{"formula": "gaseous [GaCl2(OiPr)]2", "xc": "PBE0-D3(BJ)", "Ga-Cl bond distance, center to ligand [angstrom]": 2.129, "Ga-O bond distance, center to ligand [angstrom]": 1.902, "intrinsic atomic orbital charge on the central Ga [e]": 0.92, "atoms-in-molecules (AIM) charge of the central Ga atom [e]": 1.79, "M–M distance, where M is the central atom [angstrom]": 2.892}
{"formula": "gaseous GaCl2(Me-amd)", "case": "name: dichloro(N,N'-dimethylacetamidinato)gallium", "xc": "ωB97X-D3(BJ)", "distance from central Ga to ligand Cl [angstrom]": 2.147, "distance from central Ga to ligand N [angstrom]": 1.971, "Cl–Ga–Cl interatomic angle [°]": 115, "∠Cl–Ga–N [°]": 116, "N–Ga–N interatomic angle [°]": 67}
{"formula": "gaseous GaCl2(NH2)", "xc": "PBE0-D3(BJ)", "Ga-Cl bond distance, center to ligand [angstrom]": 2.115, "Ga-N bond distance, center to ligand [angstrom]": 1.783, "intrinsic atomic orbital charge on the central Ga [e]": 0.92, "atoms-in-molecules (AIM) charge of the central Ga atom [e]": 1.65}
{"formula": "gaseous GaCl(NMe2)⁺", "case": "singlet, cation of: chloro(dimethylamido)gallium", "xc": "ωB97X-D3(BJ)", "Ga–Cl separation [angstrom]": 2.029, "Ga–N separation [angstrom]": 1.739, "∠Cl–Ga–N [°]": 180}
{"formula": "gas-phase ligand-exchange reaction Ga(CH3)3 + TiCl4 → Ga(CH3)2Cl + Ti(CH3)Cl3", "xc": "ωB97X-D3(BJ)", "new Ga–Cl bond length in the first product [angstrom]": 2.17, "Mayer's bond order for the new gallium-chlorine bond in the first-listed product": 1.04, "Hirshfeld stockholder charge on the first product's gallium atom [e]": 0.53, "newly formed Ti–C bond distance in product 2 [angstrom]": 2.01, "Mayer bond order of the second product's new titanium–carbon bond": 1.20, "Hirshfeld charge on Ti in the second product [e]": 0.45}
{"formula": "gaseous GaCl2(dmp)⁺", "case": "doublet, cation of: dichloro(3-dimethylaminopropyl)gallium", "xc": "ωB97X-D3(BJ)", "distance from central Ga to ligand Cl [angstrom]": 2.103, "distance from central Ga to ligand C [angstrom]": 2.312, "Ga–N separation [angstrom]": 2.010, "narrowest C–Ga–Cl angle [°]": 103, "maximum C-Ga-Cl angle [°]": 104, "∠C–Ga–N [°]": 87}
{"formula": "gaseous GaCl(NMe2)⁻", "case": "singlet, anion of: chloro(dimethylamido)gallium", "xc": "ωB97X-D3(BJ)", "Ga–Cl separation [angstrom]": 2.410, "Ga–N separation [angstrom]": 1.935, "∠Cl–Ga–N [°]": 97}
{"formula": "gaseous GaCl(AsH3)⁺", "case": "doublet, cation of: (arsine)chlorogallium", "xc": "ωB97X-D3(BJ)", "Ga–Cl separation [angstrom]": 2.106, "Ga–As separation [angstrom]": 2.558, "∠As–Ga–Cl [°]": 106}